DFT results

[r2SCAN on HSE06 geometries] diamond (C), Mg_C-Sn_C pair, charge +1, spin 1/2, about Cs symmetry, nucleus: C with 3 C at 1.50 to 1.52 Å and 1 Sn at 1.99 Å, with the most spin, mean of 2 alike: Voronoi atomic spin population ρ = 0.157 electrons
[r2SCAN on r2SCAN+rVV10 geometries] bare β-Ga2O3(010), reacted MoO2Cl2 (split into ClMoO2 (on Ga and O) and Cl (on Ga)), coverage 0.73 per nm² (remark: the surface is metastable, as it has a lower form; other products may be lower): adsorbate-induced vacuum level shift relative to the adsorbate-free surface = 0.32 eV